{"compound": "Cu5Zn", "space_group": "P-62m", "method": "r2SCAN", "hyperbolic bandwidth [eV]": 0.00, "avg. Im ε_inter for λ from 800 to 2500 nm": 12}
{"compound": "rhombohedral AlGa2Pt4Mg", "space_group": "R-3m, No. 166", "method": "r2SCAN", "hyperbolic bandwidth [eV]": 0.00, "avg. Im ε_inter for λ from 800 to 2500 nm": 39}
{"compound": "monoclinic Cu3Mg2Y2", "space_group": "C2/m, No. 12", "method": "r2SCAN", "hyperbolic bandwidth [eV]": 0.00, "avg. Im ε_inter for λ from 800 to 2500 nm": 43}
{"compound": "triclinic Mo6V2Ta", "space_group": "P-1, No. 2", "method": "r2SCAN", "hyperbolic bandwidth [eV]": 0.00, "avg. Im ε_inter for λ from 800 to 2500 nm": 41}